According to LDA, Ge₈Si₇C (Cm) (at 2 GPa) has a longest distance from Ge to its first shell of neighbours of 2.436 Å and a change in volume of -2.084 %.

According to GGA-PBE, WMoRu₆ (P6̄m2) ((112̄0) biaxial strain, ε = -1.5%) has a strain normal to the (11-20) plane of 1.173 %.

According to LDA, Zn₂GaAl₃O₈ (Cm) has an electron effective mass of 0.32 m_e.

At the vdW-DF level, In₂PBi (R3m) (-1.6% [112̄0] uniaxial strain) shows a density of states within about 0.2 eV of the Fermi level of 0.202 states/eV per atom, a mean Fermi velocity of 3.488 10⁵ m/s, an energy relative to the unstrained cell of 0.856 meV/atom and a uniaxial stress, positive in tension of -0.521 GPa.

At the GGA-PBE level, ZrCoNiSi2 (I-4m2) (remark: doubtful: it includes the strain energy of another functional's geometry) shows a formation energy of -0.78 eV/atom.

According to rSCAN, CuZnTe₂ (Pmc2₁) (remark: doubtful: it includes the strain energy of another functional's geometry) has a formation energy of -0.26 eV/atom.

According to GGA-PBEsol, AuCu3-type YIn₃ (Pm3̄m) has a bulk modulus of 63 GPa.

At the TPSS level, Ba2TiPbO6 (Amm2) (+1.5% biaxial strain in the (001) plane) shows an electron effective mass of 0.48 m_e.